First-principles data

crystal  system  functional  remark  result
monoclinic (P21/c) ZrO2 with B on 6.25% of the cation sites and compensating vacancies on 1.56% of the O sites  stress-free, one quasi-random Zr30B2O63 cell  GGA-PBEsol  -  εr^S (static, mean) 19.5; minimum principal static dielectric constant (clamped, constant strain) 17.0; middle eigenvalue of the static dielectric tensor at fixed strain 20.1; largest principal static relative permittivity ε^S 21.3
O-deficient, Ba-doped monoclinic HfO2 (P21/c), 6.25% of cation sites holding Ba and 3.12% of O sites empty for charge neutrality  σ = 0, single SQS configuration, Hf30Ba2O62  r²SCAN  -  εr^S (static, mean) 19.1; minimum principal static dielectric constant (clamped, constant strain) 15.8; middle eigenvalue of the static dielectric tensor at fixed strain 19.1; largest principal static relative permittivity ε^S 22.4
polar orthorhombic (Pca21) HfO2 with La on 6.25% of the cation sites, Al on 6.25% of the cation sites and compensating vacancies on 3.12% of the O sites  stress-free, one quasi-random Hf28La2Al2O62 cell  r2SCAN+rVV10  the polar phase is strongly distorted  εr^S (static, mean) 24.2; εaa(0) at fixed strain, a being the long axis 19.2; clamped static relative permittivity along b 24.2; static relative permittivity εr along the polar c-axis at constant strain 29.4
O-deficient, Cr-doped monoclinic Hf0.5Zr0.5O2 (P21/c), 6.25% of cation sites holding Cr and 1.56% of O sites empty for charge neutrality  σ = 0, single SQS configuration, Hf15Zr15Cr2O63  r²SCAN  -  εr^S (static, mean) 18.5; minimum principal static dielectric constant (clamped, constant strain) 15.6; middle eigenvalue of the static dielectric tensor at fixed strain 19.1; largest principal static relative permittivity ε^S 20.9
TiO2 (rutile phase, 8-f.u. supercell, 1 Ti replaced with Zr)  P1 structure, (101) film constrained to the SnO2 lattice, directions refer to the ideal rutile cell, single-domain response at fixed strain and 0 K  GGA-PBEsol  the same calculation in r2SCAN+rVV10 missed its lab check; for one orientation of the dopants; the cell is polar, so this may be a frozen ferroelectric's response; undoped rutile TiO2 comes out much too soft  average total (electronic + ionic) dielectric constant 106; static εr perpendicular to the film surface 127; εa(0) 72.9; static relative permittivity along the b axis 77.6; static dielectric constant along c 167
anatase-type TiO2 with Ti-site co-doping by 2 Ga and 2 Ta per 8 formula units  lowest-energy config. found, stress = 0, SG C2/m, ideal anatase axes, a ≤ b, single domain, const. strain, T = 0 K  DFT-LDA  the same calculation in r2SCAN+rVV10 missed its lab check  average total (electronic + ionic) dielectric constant 28.1; εa(0) 33.5; static relative permittivity along the b axis 31.8; static dielectric constant along c 19.1
polar o-phase of ZrO2 (Pca2₁)  film orientation (111), biaxial strain ε = +3%  r²SCAN  not checked against measurements  εr^S (static, mean) 32.4; εzz^S (static, z along the film normal) 32.0; average ion-clamped dielectric constant ε∞ 5.00; εaa(0) at fixed strain, a being the long axis 22.2; clamped static relative permittivity along b 35.0; static relative permittivity εr along the polar c-axis at constant strain 40.1
tetragonal HfO2:Ba,Mo (P42/nmc, 6.25% Ba and 6.25% Mo relative to all cations)  σ = 0, single SQS configuration, Hf28Ba2Mo2O64  r²SCAN  the same calculation in r2SCAN+rVV10 missed its lab check; the tetragonal cell is distorted, and is tetragonal only on average  εr^S (static, mean) 33.9; minimum principal static dielectric constant (clamped, constant strain) 23.1; middle eigenvalue of the static dielectric tensor at fixed strain 37.4; largest principal static relative permittivity ε^S 41.3
Ruddlesden-Popper Sr3Ti2O7 with 1 La for Sr and 1 Al for Ti in 2 formula units  lowest arrangement found, stress-free, space group Amm2, the ideal Ruddlesden-Popper cell's axes a ≤ b, single domain at 0 K and fixed strain  r2SCAN+rVV10 with PBEsol's Born charges and ε∞  this method missed its lab check; functionals disagree on whether it's polar  average total (electronic + ionic) dielectric constant 48.2; εa(0) 57.7; static relative permittivity along the b axis 57.7; static dielectric constant along c 29.3
polar orthorhombic HfO2 (S.G. 29, Pca21), 1.56% O site vacancies, uncompensated  fully relaxed Hf32O63 supercell  DFT-LDA  not checked against measurements  εr^S (static, mean) 21.2; average ion-clamped dielectric constant ε∞ 5.36; εaa(0) at fixed strain, a being the long axis 19.1; clamped static relative permittivity along b 23.5; static relative permittivity εr along the polar c-axis at constant strain 20.9
charge-compensated Tb-doped tetragonal ZrO2 (P42/nmc) with Tb on 6.25% of cation sites and vacancies on 1.56% of O sites  σ = 0, single SQS configuration, Zr30Tb2O63  r2SCAN+rVV10  this method missed its lab check  εr^S (static, mean) 41.4; minimum principal static dielectric constant (clamped, constant strain) 21.0; middle eigenvalue of the static dielectric tensor at fixed strain 51.1; largest principal static relative permittivity ε^S 52.0
Sr2TiO4:Ba (Ruddlesden-Popper structure, 4 Ba in place of Sr per 4 f.u.)  lowest arrangement found, stress-free, space group P4/nmm, the ideal Ruddlesden-Popper cell's axes a ≤ b, single domain at 0 K and fixed strain  DFT-LDA  the same calculation in r2SCAN+rVV10 missed its lab check  average total (electronic + ionic) dielectric constant 78.4; εa(0) 108; static relative permittivity along the b axis 108; static dielectric constant along c 19.1
Al-W co-doped m-ZrO2 (P21/c), 6.25 cat% Al and 3.12 cat% W  σ = 0, single SQS configuration, Zr29Al2WO64  HSE  -  εr^S (static, mean) 19.7; minimum principal static dielectric constant (clamped, constant strain) 16.4; middle eigenvalue of the static dielectric tensor at fixed strain 20.2; largest principal static relative permittivity ε^S 22.4
O-deficient, Er-doped monoclinic ZrO2 (P21/c), 6.25% of cation sites holding Er and 1.56% of O sites empty for charge neutrality  in-plane lattice fixed to the polar phase's (001) plane at -2% biaxial strain, most stable orientation of this phase, one Zr30Er2O63 special quasirandom structure  GGA-PBEsol  not checked against measurements  εr^S (static, mean) 19.1; out-of-plane static dielectric constant (constant strain, long axis parallel to the film normal, twofold axis perpendicular to it) 16.5; average ion-clamped dielectric constant ε∞ 5.24; minimum principal static dielectric constant (clamped, constant strain) 16.3; middle eigenvalue of the static dielectric tensor at fixed strain 20.0; largest principal static relative permittivity ε^S 21.1
polar orthorhombic ZrO2 (space group 29) with a cation-site Ce fraction of 12.5%  (001) film, in-plane biaxial strain -2%, a single quasi-random Zr28Ce4O64 configuration  GGA-PBEsol  not checked against measurements  εr^S (static, mean) 28.0; εzz^S (static, z along the film normal) 32.4; average ion-clamped dielectric constant ε∞ 5.83; εaa(0) at fixed strain, a being the long axis 23.3; clamped static relative permittivity along b 28.2; static relative permittivity εr along the polar c-axis at constant strain 32.4
m-Hf0.5Zr0.5O2 (space group P21/c) with substitutional Y at 3.12% of cation sites and H at 1.56% of anion sites  σ = 0, single SQS configuration, Zr16Hf15YO63H  r²SCAN  -  εr^S (static, mean) 18.6; minimum principal static dielectric constant (clamped, constant strain) 15.5; middle eigenvalue of the static dielectric tensor at fixed strain 19.4; largest principal static relative permittivity ε^S 21.0
HfO2 in the monoclinic P21/c structure, Sn content 3.12% of cation sites, uncompensated oxygen-vacancy content 3.12% of oxygen sites  σ = 0, single SQS configuration, Hf31SnO62  GGA-PBEsol  not checked against measurements  εr^S (static, mean) 18.6; average ion-clamped dielectric constant ε∞ 5.20; minimum principal static dielectric constant (clamped, constant strain) 15.5; middle eigenvalue of the static dielectric tensor at fixed strain 19.4; largest principal static relative permittivity ε^S 20.8
perovskite SrTiO3 with 1 Sr replaced by Ca in a supercell of 8 formula units  stress-free P-4m2 reference state, axes apc ≤ bpc ≤ cpc, monodomain at 0 K, fixed-strain boundary conditions  DFT-LDA  the same calculation in r2SCAN+rVV10 missed its lab check; functionals disagree on whether it's polar; omits the quantum motion that keeps real SrTiO3 non-polar  average total (electronic + ionic) dielectric constant 780; εa(0) 1000; static relative permittivity along the b axis 1000; static dielectric constant along c 345
tetragonal ZrO2:La,Ta (P42/nmc, 6.25% La and 6.25% Ta relative to all cations)  in-plane lattice fixed to the polar phase's (001) plane at +2% biaxial strain, most stable orientation of this phase, one Zr28La2Ta2O64 special quasirandom structure  DFT-LDA  the same calculation in r2SCAN+rVV10 missed its lab check; the tetragonal cell is distorted, and is tetragonal only on average  εr^S (static, mean) 39.0; static εzz at fixed strain, z along the film normal and the fourfold axis normal to z 43.8; minimum principal static dielectric constant (clamped, constant strain) 21.7; middle eigenvalue of the static dielectric tensor at fixed strain 42.2; largest principal static relative permittivity ε^S 53.0
monoclinic (P21/c) HfO2 with Al on 6.25% of the cation sites, Y on 6.25% of the cation sites and compensating vacancies on 3.12% of the O sites  stress-free, one quasi-random Hf28Al2Y2O62 cell  r2SCAN+rVV10  -  εr^S (static, mean) 16.9; minimum principal static dielectric constant (clamped, constant strain) 14.7; middle eigenvalue of the static dielectric tensor at fixed strain 17.6; largest principal static relative permittivity ε^S 18.3
TiO2 in the rutile structure with Ga on 2 of the Ti sites and 1 O site left vacant in 8 formula units  fully strained single-domain (101) epilayer on RuO2, lowest-energy configuration sampled, SG P1, axes as in ideal rutile, at 0 K and constant strain  r2SCAN+rVV10 with PBEsol's Born charges and ε∞  this method missed its lab check; for one orientation of the dopants; undoped rutile TiO2 comes out much too soft  average total (electronic + ionic) dielectric constant 75.4; static εr perpendicular to the film surface 74.5; εa(0) 97.0; static relative permittivity along the b axis 76.5; static dielectric constant along c 52.7
TiO2 with a rutile-type crystal structure  (001) film clamped to the lattice of RuO2, space group P42/mnm, the ideal rutile cell's axes a ≤ b, single domain at 0 K and fixed strain  GGA-PBEsol  the same calculation in r2SCAN+rVV10 missed its lab check; undoped rutile TiO2 comes out much too soft  average total (electronic + ionic) dielectric constant 265; static εr perpendicular to the film surface 388; εa(0) 203; static relative permittivity along the b axis 203; static dielectric constant along c 388
La- and Ta-codoped o-HfO2 (Pca2₁), La at 6.25% and Ta at 6.25% of the cation sublattice  σ = 0, single SQS configuration, Hf28La2Ta2O64  DFT-LDA  -  εr^S (static, mean) 22.8; εaa(0) at fixed strain, a being the long axis 20.4; clamped static relative permittivity along b 25.4; static relative permittivity εr along the polar c-axis at constant strain 22.6
perovskite SrTiO3 with 2 Na for Sr and 1 O vacancy in 4 formula units  lowest arrangement found, stress-free, space group Cm, pseudocubic axes a ≤ b ≤ c, single domain at 0 K and fixed strain  GGA-PBEsol  the same calculation in r2SCAN+rVV10 missed its lab check; omits the quantum motion that keeps real SrTiO3 non-polar  average total (electronic + ionic) dielectric constant 28.4; εa(0) 44.9; static relative permittivity along the b axis 20.5; static dielectric constant along c 19.7